Relaxed structures from a DFT study of these cases:
- atomic B on the Al/Ru-terminated RuAl(110) surface; 1.3 B atoms/nm²
- subsurface interstitial B under the Al/Ru-terminated RuAl(110) surface; 1.3 B atoms/nm²
- inward diffusion of B at the Al/Ru-terminated RuAl(110) surface; 1.3 B atoms/nm²
- outward diffusion of B at the Al/Ru-terminated RuAl(110) surface; 1.3 B atoms/nm²
- the transition state for diffusion of B into the Al/Ru-terminated RuAl(110) surface; 1.3 B atoms/nm²

They can include metastable forms, forms that only their symmetry keeps from distorting, and reference structures, such as a clean host or a free molecule. Many lattices were held, and may come from another functional. Learned potentials proposed many of the starting structures, and made any amorphous part.

A slab (36 Al, 1 B and 36 Ru atoms), relaxed in rev-vdW-DF2 with the first 24 atoms held:
73
Lattice="8.9748 0 0 -2.9916 8.4615 0 0 0 24.1" pbc="T T F"
Ru 4.487 0 5.5
Al 1.994 0.705 5.5
Ru -0.499 1.41 5.5
Al 5.983 2.115 5.5
Ru 3.49 2.821 5.5
Al 0.997 3.526 5.5
Ru -1.496 4.231 5.5
Al 4.986 4.936 5.5
Ru 2.493 5.641 5.5
Al 0 6.346 5.5
Ru -2.493 7.051 5.5
Al 3.989 7.756 5.5
Al 0 0 7.615
Ru 6.482 0.705 7.615
Al 3.989 1.41 7.615
Ru 1.496 2.115 7.615
Al -0.997 2.821 7.615
Ru 5.485 3.526 7.615
Al 2.992 4.231 7.615
Ru 0.499 4.936 7.615
Al -1.994 5.641 7.615
Ru 4.487 6.346 7.615
Al 1.994 7.051 7.615
Ru -0.499 7.756 7.615
Ru 4.489 0.004 9.723
Al 1.994 0.705 9.71
Ru 8.475 1.407 9.723
Al 5.985 2.116 9.712
Ru 3.492 2.82 9.723
Al 0.998 3.518 9.707
Ru -1.497 4.232 9.726
Al 4.986 4.936 9.714
Ru 2.493 5.639 9.726
Al -0.001 6.353 9.707
Ru 6.48 7.052 9.723
Al 3.987 7.756 9.712
Ru 6.482 0.705 11.828
Ru 1.499 2.108 11.828
Al -0.995 2.814 11.846
Ru 5.489 3.525 11.831
Al 2.996 4.224 11.848
Ru 0.499 4.936 11.802
Al 6.976 5.648 11.848
Ru 4.483 6.347 11.831
Al 1.992 7.058 11.846
Ru -0.502 7.764 11.828
Al -0.001 -0.001 11.853
Al 3.989 1.411 11.853
Al 5.989 2.113 13.935
Al 0.989 3.546 13.878
Ru 7.477 4.231 13.943
Al 4.986 4.936 13.931
Ru 2.495 5.641 13.942
Al 0.008 6.326 13.878
Al 3.983 7.759 13.935
Ru 4.48 0.002 13.964
Al 1.995 0.705 13.954
Ru -0.49 1.408 13.964
Ru 3.487 2.815 13.964
Ru -2.49 7.057 13.964
Ru 6.483 0.705 16.038
Ru 5.48 3.524 16.031
Ru 0.499 4.936 16.006
Ru 4.493 6.348 16.031
Al 8.972 -0.001 16.099
Al 3.993 1.411 16.099
Ru 1.478 2.168 16.077
Al 7.953 2.829 16.078
Al 3.006 4.253 16.081
Al 6.967 5.619 16.081
Al 2.02 7.043 16.078
Ru -0.48 7.704 16.077
B 1.995 0.705 17.252

A slab (36 Al, 1 B and 36 Ru atoms), relaxed in rev-vdW-DF2 with the first 24 atoms held:
73
Lattice="8.9748 0 0 -2.9916 8.4615 0 0 0 24.1" pbc="T T F"
Ru 4.487 0 5.5
Al 1.994 0.705 5.5
Ru -0.499 1.41 5.5
Al 5.983 2.115 5.5
Ru 3.49 2.821 5.5
Al 0.997 3.526 5.5
Ru -1.496 4.231 5.5
Al 4.986 4.936 5.5
Ru 2.493 5.641 5.5
Al 0 6.346 5.5
Ru -2.493 7.051 5.5
Al 3.989 7.756 5.5
Al 0 0 7.615
Ru 6.482 0.705 7.615
Al 3.989 1.41 7.615
Ru 1.496 2.115 7.615
Al -0.997 2.821 7.615
Ru 5.485 3.526 7.615
Al 2.992 4.231 7.615
Ru 0.499 4.936 7.615
Al -1.994 5.641 7.615
Ru 4.487 6.346 7.615
Al 1.994 7.051 7.615
Ru -0.499 7.756 7.615
Al 1.994 0.706 9.715
Ru 8.476 1.408 9.718
Al 5.982 2.115 9.711
Ru 3.488 2.821 9.724
Al 0.996 3.52 9.723
Ru 7.477 4.232 9.719
Al 4.98 4.946 9.702
Ru 2.485 5.637 9.724
Al -0.004 6.349 9.721
Ru -2.492 7.053 9.72
Al 3.99 7.745 9.703
Ru 1.493 8.46 9.723
Ru 6.488 0.677 11.8
Al 4 1.415 11.835
Al -0.98 2.821 11.824
Ru 5.475 3.555 11.804
Al 2.982 4.235 11.845
Ru 0.496 4.937 11.842
Al -1.99 5.653 11.834
Ru 4.483 6.345 11.84
Al 1.989 7.042 11.843
Al -2.985 8.46 11.837
Ru 1.512 2.104 11.856
Ru -0.495 7.774 11.853
Al 6.151 2.177 13.758
Ru -0.471 1.393 13.949
Al 1.003 3.516 13.947
Ru -1.475 4.263 13.946
Al 0 6.372 13.945
Ru 6.467 7.049 13.938
Al 3.983 7.76 13.945
Ru 4.481 0.032 13.978
Al 1.997 0.692 14.029
Ru 3.503 2.791 13.979
Al 4.981 4.928 13.952
Ru 2.486 5.64 13.956
B 4.758 1.68 15.227
Ru 6.377 0.693 16.047
Ru 0.436 4.921 16.028
Ru 4.44 6.343 16.03
Ru 1.387 2.153 16.103
Al 7.897 2.803 16.065
Ru 5.381 3.452 16.063
Al 2.925 4.229 16.111
Al 6.895 5.603 16.066
Al 1.936 7.022 16.107
Ru -0.563 7.65 16.11
Al 5.958 8.449 16.076
Al 3.572 1.251 16.967

A slab (36 Al, 1 B and 36 Ru atoms), relaxed in rev-vdW-DF2 with the first 24 atoms held:
73
Lattice="8.9748 0 0 -2.9916 8.4615 0 0 0 24.1" pbc="T T F"
Ru 4.487 0 5.5
Al 1.994 0.705 5.5
Ru -0.499 1.41 5.5
Al 5.983 2.115 5.5
Ru 3.49 2.821 5.5
Al 0.997 3.526 5.5
Ru -1.496 4.231 5.5
Al 4.986 4.936 5.5
Ru 2.493 5.641 5.5
Al 0 6.346 5.5
Ru -2.493 7.051 5.5
Al 3.989 7.756 5.5
Al 0 0 7.615
Ru 6.482 0.705 7.615
Al 3.989 1.41 7.615
Ru 1.496 2.115 7.615
Al -0.997 2.821 7.615
Ru 5.485 3.526 7.615
Al 2.992 4.231 7.615
Ru 0.499 4.936 7.615
Al -1.994 5.641 7.615
Ru 4.487 6.346 7.615
Al 1.994 7.051 7.615
Ru -0.499 7.756 7.615
Al 1.987 0.694 9.728
Ru -0.49 1.418 9.745
Al 5.995 2.108 9.717
Ru 3.501 2.779 9.678
Al 1.005 3.529 9.71
Ru -1.482 4.226 9.749
Al 5.025 4.944 9.689
Ru 2.475 5.681 9.677
Al -0.016 6.348 9.73
Ru -2.495 7.057 9.739
Al 3.993 7.774 9.713
Ru 1.488 8.458 9.734
Al 3.259 4.325 11.549
Ru 4.5 6.4 11.845
Al 8.966 0.016 11.874
Ru 6.457 0.693 11.859
Al 3.977 1.405 11.855
Ru 1.486 2.15 11.887
Al 7.968 2.793 11.898
Ru 5.528 3.495 11.854
Ru 0.505 4.897 11.892
Al 6.964 5.64 11.87
Al 1.977 7.044 11.855
Ru -0.517 7.749 11.878
B 1.916 3.852 12.943
Al 4.913 4.935 13.939
Al 1.911 0.7 14.004
Ru 8.371 1.34 14.02
Al 5.908 2.078 13.981
Ru 3.385 2.83 13.966
Ru 7.354 4.216 14.008
Ru 2.408 5.57 13.972
Al -0.075 6.298 14.006
Ru 6.428 7.037 13.986
Al 3.907 7.715 13.979
Ru 1.416 8.433 13.97
Al 0.659 3.406 14.439
Ru 6.392 0.67 16.086
Al 3.915 1.367 16.105
Ru 5.339 3.508 16.055
Al 6.841 5.621 16.117
Ru 4.345 6.271 16.067
Al 1.898 7.047 16.113
Ru -0.597 7.728 16.065
Al 5.85 8.369 16.132
Ru 1.407 1.965 16.241
Al 7.825 2.791 16.239
Al 2.822 4.163 16.178
Ru 0.351 4.998 16.247

A slab (36 Al, 1 B and 36 Ru atoms), relaxed in rev-vdW-DF2 with the first 24 atoms held:
73
Lattice="8.9748 0 0 -2.9916 8.4615 0 0 0 24.1" pbc="T T F"
Ru 4.487 0 5.5
Al 1.994 0.705 5.5
Ru -0.499 1.41 5.5
Al 5.983 2.115 5.5
Ru 3.49 2.821 5.5
Al 0.997 3.526 5.5
Ru -1.496 4.231 5.5
Al 4.986 4.936 5.5
Ru 2.493 5.641 5.5
Al 0 6.346 5.5
Ru -2.493 7.051 5.5
Al 3.989 7.756 5.5
Al 0 0 7.615
Ru 6.482 0.705 7.615
Al 3.989 1.41 7.615
Ru 1.496 2.115 7.615
Al -0.997 2.821 7.615
Ru 5.485 3.526 7.615
Al 2.992 4.231 7.615
Ru 0.499 4.936 7.615
Al -1.994 5.641 7.615
Ru 4.487 6.346 7.615
Al 1.994 7.051 7.615
Ru -0.499 7.756 7.615
Ru 4.476 0.037 9.681
Al 1.975 0.692 9.702
Ru -0.499 1.41 9.73
Al 6.003 2.128 9.702
Ru 3.502 2.783 9.681
Al 1.005 3.512 9.722
Ru -1.478 4.24 9.738
Al 4.996 4.917 9.718
Al -0.009 6.365 9.718
Ru 6.464 7.042 9.738
Al 3.982 7.77 9.722
Ru 2.493 5.641 9.783
B 2.493 5.64 11.849
Ru 6.52 0.778 11.854
Al 3.989 1.41 11.878
Ru 1.459 2.042 11.854
Al -0.947 2.845 11.86
Ru 5.567 3.505 11.854
Al 3.149 3.794 11.886
Ru 0.56 4.97 11.854
Al -1.994 5.641 11.859
Ru 4.427 6.312 11.854
Al 1.838 7.487 11.885
Ru -0.58 7.777 11.854
Al 5.934 8.436 11.86
Ru 2.494 5.64 13.916
Al 1.97 0.683 14.001
Ru -0.498 1.41 13.97
Al 6.008 2.136 14.001
Al 1.012 3.501 13.962
Ru -1.463 4.246 13.962
Al 5.001 4.899 13.969
Al -0.014 6.381 13.969
Ru 6.45 7.035 13.962
Al 3.975 7.78 13.962
Ru 4.473 0.048 14.068
Ru 3.505 2.771 14.069
Ru 0.516 4.941 16.046
Ru 4.47 6.34 16.046
Ru 6.488 0.697 16.088
Ru 1.492 2.122 16.087
Al 7.974 2.823 16.077
Ru 5.483 3.531 16.099
Al 2.99 4.237 16.123
Al -1.994 5.641 16.074
Al 1.997 7.043 16.122
Ru -0.495 7.75 16.099
Al -2.987 8.458 16.077
Al 3.99 1.409 16.216

A slab (36 Al, 1 B and 36 Ru atoms), relaxed in rev-vdW-DF2 with the first 24 atoms held:
73
Lattice="8.9748 0 0 -2.9916 8.4615 0 0 0 24.1" pbc="T T F"
Ru 4.487 0 5.5
Al 1.994 0.705 5.5
Ru -0.499 1.41 5.5
Al 5.983 2.115 5.5
Ru 3.49 2.821 5.5
Al 0.997 3.526 5.5
Ru -1.496 4.231 5.5
Al 4.986 4.936 5.5
Ru 2.493 5.641 5.5
Al 0 6.346 5.5
Ru -2.493 7.051 5.5
Al 3.989 7.756 5.5
Al 0 0 7.615
Ru 6.482 0.705 7.615
Al 3.989 1.41 7.615
Ru 1.496 2.115 7.615
Al -0.997 2.821 7.615
Ru 5.485 3.526 7.615
Al 2.992 4.231 7.615
Ru 0.499 4.936 7.615
Al -1.994 5.641 7.615
Ru 4.487 6.346 7.615
Al 1.994 7.051 7.615
Ru -0.499 7.756 7.615
Ru 4.488 0.003 9.712
Al 1.996 0.703 9.717
Ru 8.476 1.406 9.724
Al 5.984 2.117 9.717
Ru 3.489 2.82 9.715
Al 0.991 3.527 9.718
Ru 7.477 4.233 9.728
Al 4.987 4.94 9.718
Ru 2.495 5.629 9.708
Al 0.001 6.346 9.712
Ru -2.49 7.054 9.726
Al 3.992 7.746 9.71
Ru 6.49 0.69 11.821
Al 3.985 1.425 11.81
Ru 1.493 2.118 11.832
Ru 5.483 3.529 11.836
Al 2.992 4.229 11.829
Ru 0.487 4.944 11.84
Ru 4.498 6.345 11.846
Al 2.015 7.016 11.78
Ru -0.485 7.753 11.844
Al 7.975 2.822 11.852
Al -1.996 5.648 11.86
Al -2.982 8.458 11.858
Ru 1.506 8.43 13.849
Al 1.958 0.735 13.922
Al 6.015 2.13 13.894
Al 0.991 3.529 13.918
Ru 2.486 5.631 13.917
Ru 8.461 1.406 13.974
Ru 3.491 2.781 13.983
Ru -1.496 4.246 13.966
Al 4.983 4.929 13.964
Al -0.007 6.376 13.995
Ru -2.476 7.066 13.992
Al 3.995 7.753 13.962
B 4.345 1.359 15.354
Ru 6.252 0.686 16.042
Ru 0.441 4.9 16.036
Ru 4.516 6.371 16.044
Al 0.034 0.033 16.087
Ru 1.392 2.262 16.104
Al 7.848 2.772 16.078
Ru 5.339 3.419 16.073
Al 2.967 4.313 16.08
Al 6.972 5.645 16.093
Al 2.011 6.922 16.081
Ru -0.155 8.232 16.073
Al 3.623 1.88 17.294

A slab (36 Al, 1 B and 36 Ru atoms), relaxed in rev-vdW-DF2 with the first 24 atoms held:
73
Lattice="8.9748 0 0 -2.9916 8.4615 0 0 0 24.1" pbc="T T F"
Ru 4.487 0 5.5
Al 1.994 0.705 5.5
Ru -0.499 1.41 5.5
Al 5.983 2.115 5.5
Ru 3.49 2.821 5.5
Al 0.997 3.526 5.5
Ru -1.496 4.231 5.5
Al 4.986 4.936 5.5
Ru 2.493 5.641 5.5
Al 0 6.346 5.5
Ru -2.493 7.051 5.5
Al 3.989 7.756 5.5
Al 0 0 7.615
Ru 6.482 0.705 7.615
Al 3.989 1.41 7.615
Ru 1.496 2.115 7.615
Al -0.997 2.821 7.615
Ru 5.485 3.526 7.615
Al 2.992 4.231 7.615
Ru 0.499 4.936 7.615
Al -1.994 5.641 7.615
Ru 4.487 6.346 7.615
Al 1.994 7.051 7.615
Ru -0.499 7.756 7.615
Ru 4.487 0.001 9.725
Al 1.996 0.7 9.714
Ru -0.497 1.41 9.719
Al 5.985 2.11 9.714
Ru 3.491 2.818 9.721
Al 0.997 3.525 9.713
Ru -1.496 4.232 9.722
Al 4.985 4.936 9.713
Ru 2.492 5.642 9.722
Al -0.002 6.352 9.713
Ru 6.479 7.052 9.719
Al 3.986 7.762 9.714
Al 0 0 11.838
Al 3.99 1.411 11.843
Ru 1.5 2.108 11.825
Al -0.995 2.815 11.835
Ru 5.488 3.519 11.828
Al 2.992 4.229 11.833
Ru 0.495 4.943 11.826
Al -1.997 5.648 11.835
Ru 4.482 6.353 11.827
Al 1.993 7.052 11.84
Ru -0.493 7.76 11.849
Ru 6.478 0.703 11.85
Ru 8.457 1.399 13.944
Ru 3.493 2.825 13.936
Al 0.99 3.515 13.894
Ru -1.495 4.233 13.923
Al 4.994 4.948 13.896
Ru 2.493 5.634 13.928
Ru -2.473 7.065 13.943
Al 1.99 0.726 13.951
Al 5.972 2.126 13.96
Al 0.013 6.338 13.959
Al 3.996 7.736 13.955
Ru 1.499 8.459 13.971
Ru 1.387 2.17 16.034
Al 7.867 2.776 16.049
Ru 5.507 3.66 16.034
Al 2.991 4.234 16.022
Ru 0.475 4.804 16.033
Al -1.883 5.695 16.049
Ru 4.598 6.294 16.038
Al 0 0 16.061
B 4.488 0.007 16.064
Ru 6.369 0.635 16.065
Ru -0.386 7.839 16.063
Al 2.154 6.59 16.33
Al 3.826 1.883 16.365

A slab (36 Al, 1 B and 36 Ru atoms), relaxed in rev-vdW-DF2 with the first 24 atoms held:
73
Lattice="8.9748 0 0 -2.9916 8.4615 0 0 0 24.1" pbc="T T F"
Ru 4.487 0 5.5
Al 1.994 0.705 5.5
Ru -0.499 1.41 5.5
Al 5.983 2.115 5.5
Ru 3.49 2.821 5.5
Al 0.997 3.526 5.5
Ru -1.496 4.231 5.5
Al 4.986 4.936 5.5
Ru 2.493 5.641 5.5
Al 0 6.346 5.5
Ru -2.493 7.051 5.5
Al 3.989 7.756 5.5
Al 0 0 7.615
Ru 6.482 0.705 7.615
Al 3.989 1.41 7.615
Ru 1.496 2.115 7.615
Al -0.997 2.821 7.615
Ru 5.485 3.526 7.615
Al 2.992 4.231 7.615
Ru 0.499 4.936 7.615
Al -1.994 5.641 7.615
Ru 4.487 6.346 7.615
Al 1.994 7.051 7.615
Ru -0.499 7.756 7.615
Ru 4.487 0 9.714
Al 1.994 0.695 9.716
Ru -0.495 1.414 9.72
Al 5.987 2.11 9.714
Ru 3.493 2.808 9.713
Al 1 3.528 9.716
Ru -1.496 4.231 9.727
Al 4.983 4.933 9.716
Ru 2.49 5.653 9.714
Al -0.004 6.352 9.714
Ru 6.478 7.048 9.72
Al 3.989 7.766 9.716
Al 0 0 11.842
Al 3.999 1.381 11.838
Ru 1.506 2.101 11.825
Al -0.988 2.819 11.848
Ru 5.494 3.51 11.831
Al 2.992 4.231 11.777
Ru 0.49 4.952 11.831
Al 6.972 5.643 11.848
Ru 4.477 6.36 11.825
Al 1.984 7.081 11.838
Ru 6.489 0.71 11.852
Ru -0.505 7.752 11.852
Ru 3.484 2.849 13.867
Al 0.982 3.515 13.899
Ru -1.496 4.231 13.943
Al 5.001 4.947 13.899
Ru 2.499 5.612 13.867
Ru 4.487 0 13.991
Al 2.01 0.701 13.971
Ru 8.475 1.396 13.958
Al 5.979 2.104 13.982
Al 0.004 6.358 13.982
Ru -2.492 7.066 13.958
Al 3.973 7.761 13.971
Al 3.894 1.742 16.02
Ru 1.405 2.152 16.024
Ru 5.512 3.654 16.03
Al 2.991 4.231 16.011
Ru 0.471 4.808 16.03
Ru 4.577 6.31 16.024
Al 2.088 6.72 16.019
Al 0 0 16.077
Al 7.87 2.742 16.063
Al -1.887 5.72 16.063
Ru 6.266 0.594 16.181
Ru -0.284 7.868 16.181
B 4.487 0 16.944

A slab (36 Al, 1 B and 36 Ru atoms), relaxed in rev-vdW-DF2 with the first 24 atoms held:
73
Lattice="8.9748 0 0 -2.9916 8.4615 0 0 0 24.1" pbc="T T F"
Ru 4.487 0 5.5
Al 1.994 0.705 5.5
Ru -0.499 1.41 5.5
Al 5.983 2.115 5.5
Ru 3.49 2.821 5.5
Al 0.997 3.526 5.5
Ru -1.496 4.231 5.5
Al 4.986 4.936 5.5
Ru 2.493 5.641 5.5
Al 0 6.346 5.5
Ru -2.493 7.051 5.5
Al 3.989 7.756 5.5
Al 0 0 7.615
Ru 6.482 0.705 7.615
Al 3.989 1.41 7.615
Ru 1.496 2.115 7.615
Al -0.997 2.821 7.615
Ru 5.485 3.526 7.615
Al 2.992 4.231 7.615
Ru 0.499 4.936 7.615
Al -1.994 5.641 7.615
Ru 4.487 6.346 7.615
Al 1.994 7.051 7.615
Ru -0.499 7.756 7.615
Al 1.994 0.701 9.712
Ru -0.496 1.407 9.722
Al 5.983 2.115 9.672
Ru 3.488 2.824 9.722
Al 0.997 3.53 9.711
Ru -1.495 4.234 9.721
Al 4.985 4.943 9.717
Ru 2.501 5.643 9.74
Al 0 6.346 9.711
Ru 6.474 7.049 9.74
Al 3.99 7.75 9.717
Ru 1.495 8.458 9.721
Ru 6.468 0.748 11.785
Al 3.969 1.398 11.829
Ru 1.495 2.116 11.827
Al -0.978 2.833 11.829
Ru 5.499 3.483 11.784
Ru 0.517 4.947 11.837
Ru -0.517 7.746 11.837
Al 8.963 0.016 11.854
Al 3.003 4.216 11.854
Al 6.987 5.619 11.85
Ru 4.488 6.346 11.916
Al 1.988 7.074 11.85
Al 1.95 0.686 13.939
Al 1.042 3.548 13.94
Al 0 6.346 13.94
Ru 4.401 0.017 13.961
Ru -0.457 1.484 13.962
Al 5.982 2.116 13.977
Ru 3.448 2.751 13.962
Ru -1.412 4.215 13.961
Al 5.145 4.495 13.978
Ru 2.526 5.664 13.966
B 4.489 6.348 13.972
Ru 6.45 7.032 13.966
Al 3.828 8.2 13.981
Ru 0.536 4.957 16.038
Ru 4.488 6.347 15.956
Ru -0.537 7.739 16.037
Al 8.95 0.029 16.093
Al 3.955 1.386 16.119
Ru 1.496 2.116 16.052
Al -0.964 2.849 16.119
Al 3.014 4.204 16.094
Al 6.989 5.595 16.094
Al 1.987 7.099 16.094
Ru 6.464 0.773 16.159
Ru 5.501 3.463 16.158
